Computed values

One impact of a neutral 50 eV Ar atom on slab of Si0.5Ge0.5(100)-(2×1) with one Cl at each end of every surface dimer (incident along the normal, aimed at a point 0.1 Å from the middle of the widest gap between the top atoms, on a line that passes 1.85 Å from Ge 1.2 Å below the top and 0.23 Å from Ge 2.5 Å below the top, slab at 0 K) was studied in r2SCAN molecular dynamics (remark: one trajectory, not a mean), where its closest approach of the projectile to any Cl atom equals 2.63 Å, its closest approach of the projectile to any Ge atom equals 1.35 Å, its closest approach of the projectile to any Si atom equals 3.17 Å, its greatest recoil energy of any of the slab's Si atoms equals 1.33 eV, its greatest recoil energy of any of the slab's Ge atoms equals 34.16 eV and its greatest recoil energy of any of the slab's Cl atoms equals 0.47 eV. One Xe atom in Si4O5N2 in non-crystalline form (at one cell's bottleneck, in a ring of 6 Si, 3 N and 3 O atoms, centred 1.94 Å from the nearest atom of the undisturbed glass, closest contact Xe to Si 2.79 Å) was studied in PBE0-D3(BJ) on r2SCAN+rVV10 geometries (remark: not checked against measurements; a learned potential made the glass), where its barrier to permeation (highest point of the easiest path through the glass, relative to the free gas) equals 3.80 eV and its barrier to diffusion (highest point of the easiest path through the glass, relative to the lowest site) equals 4.04 eV. Within r2SCAN+rVV10, a surface Ir atom (bonded to 9 Ir, and to Cl of the adsorbate; 1.2 Å below the adsorbate-free surface's top heavy atom) beside adsorbed atomic Cl on Ir(111) slab with a p(2×2) array of O adatoms in threefold fcc positions (¼ monolayer) (coverage 0.98 per nm²) is found to have a shortest bond length Ir-Ir of 2.71 Å, a longest bond length Ir-Ir of 2.74 Å and a bond length Ir-Cl (to the adsorbate) of 2.29 Å. the [Ru(H2O)6]³⁺ complex in water (octahedral, doublet) was studied in ωB97M-V/SMD//B3LYP-D4 with no outer waters, where its lowest Wiberg bond order from Ru to water equals 0.35 and its highest Wiberg bond order from Ru to water equals 0.41. The initial uptake of triethylaluminium after the inhibitor aniline (100 Pa; a layer with a one-molecule gap in each cell wherever it stays) on clean Mo(110) surface versus an a-SiO2 surface with 4.1 OH groups per nm² (precursor at 10 Pa) was studied in transition-state theory on optB88-vdW//r2SCAN+rVV10 (no better than guessing on published processes) (remark: r2SCAN+rVV10 missed its lab check on sticking probabilities; first steps on ideal surfaces, not a film's selectivity; one patch of a glass that a learned potential made; the slab has a lower form; this approach missed its lab check on selectivity; uptake on Mo(110) may be too high), where its log10 of the uptake rate on Mo(110) over that on SiO2 (150 °C) equals 0.0. wz-GaN:Ca,Zr with 4.17% Ca and 4.17% Zr as percentages of all cation sites (stress-free, one quasi-random Ga44Ca2Zr2N48 cell, uniform polarization reversal through the layered hexagonal structure) was studied in DFT-LDA (remark: not checked against measurements), where its switching barrier equals 400.9 meV per formula unit, its energy of the reversed state relative to the start, with the dopants left in place equals 3.7 meV per formula unit and its spontaneous polarization (half the charge switched along c) equals 131.4 μC/cm². Within HSE06+rVV10 on r2SCAN+rVV10 geometries, single Na atom on a pristine graphene monolayer without a substrate (remark: not checked against measurements) is found to have a barrier to pass through the sheet from where it lands of 13.88 eV. Within r2SCAN on HSE06 geometries, the Cu interstitial adjacent to substitutional Zn in diamond cubic Si in Fd-3m (charge 0, spin 1/2, about Cs symmetry, nucleus: Si with 4 Si at 2.36 to 2.37 Å, 2.36 Å from the atom with the most spin, mean of 2 alike) is found to have a net spin on the atom (in its Voronoi cell) of 0.028 electrons. Within HSE06 on r2SCAN+rVV10 geometries, antipolar orthorhombic (Pbca) Hf0.5Zr0.5O2 with Dy on 6.25% of the cation sites and compensating vacancies on 1.56% of the O sites (stress-free, one quasi-random Hf15Zr15Dy2O63 cell) (remark: not checked against measurements; 4f levels left out) is found to have a theoretical band gap (counting any defect levels) of 5.02 eV. Within r2SCAN molecular dynamics, one impact of a neutral 5 eV Ar atom on (0001)-oriented graphite (incident at 45° from the normal, on a line that passes 1.90 Å from C at the top and 1.47 Å from C at the top, slab at 0 K) (remark: not checked against measurements; one trajectory, not a mean) is found to have a number of the slab's bonds left broken of 0.00. Within G0W0 from r2SCAN + r2SCAN relaxation energies, a substitutional Zr impurity at the Al site in CuAu-ordered GaAlAs2 in P-4m2 (an ordered alloy) (remark: less sure for a partly filled d or f shell; not converged with the cell's size; not checked against measurements) is found to have a transition level above valence band (+1/0) of 1.41 eV. Substitutional Mn in bcc Ta was studied in DFT (PBEsol) (remark: this method missed its lab check), where its change in formation energy at a hydrostatic volume change of -1.5% equals -143 meV, its change in formation energy at a hydrostatic volume change of +1.5% equals 137 meV, its change in formation energy at -2% biaxial strain in the (110) plane equals -209 meV, its change in formation energy at +2% biaxial strain in the (110) plane equals 146 meV, its change in formation energy at -1% strain under uniaxial stress along [100] equals -25 meV and its change in formation energy at +1% strain under uniaxial stress along [100] equals 24 meV. Within HSE06 on r2SCAN geometries, an O atom (bonded to 1 Ga and 2 Zn; to 1 In, 1 Ga and 1 Zn without the defect; 2.84 Å from the defect) at interstitial H (charge +1; as a hydroxyl; nearest metals Ga at 2.3 Å, Zn at 2.7 Å, In at 2.7 Å, Ga at 2.9 Å and In at 2.9 Å) in amorphous In-Ga-Zn-O (In:Ga:Zn = 1:3:2) (remark: such values missed their lab check; a learned potential made the glass) is found to have a quadrupole coupling C_Q of ¹⁷O of 4.44 MHz. wz-AlN:Be,Hf with 12.5% Be and 12.5% Hf as percentages of all cation sites (stress-free, one quasi-random Al36Be6Hf6N48 cell) was studied in r2SCAN meta-GGA (remark: the same calculation in r2SCAN+rVV10 missed its lab check; linear only in small fields), where its electromechanical coupling kt² equals 11.3 %. The initial uptake of MoCl5 after the inhibitor (dimethylamino)trimethylsilane (100 Pa; a full layer wherever it stays) on clean Mo(110) surface versus an a-TiO2 surface with 4.1 OH groups per nm² (precursor at 10 Pa) was studied in transition-state theory on rev-vdW-DF2//r2SCAN+rVV10 (no better than guessing on published processes) (remark: this method missed its lab check on sticking probabilities; first steps on ideal surfaces, not a film's selectivity; one patch of a glass that a learned potential made; this approach missed its lab check on selectivity; uptake on Mo(110) may be too high; uptake on TiO2 may be too high), where its log10 of the uptake rate on Mo(110) over that on TiO2 (550 °C) equals 8.5. Within r2SCAN+rVV10, a full inhibitor layer of ethanol (bound by EtOH → C2H5O* + ½ H2) on bare TiN(100) (1.78 nm² cell, 6.7 molecules per nm²) is found to have a work function of 3.30 eV.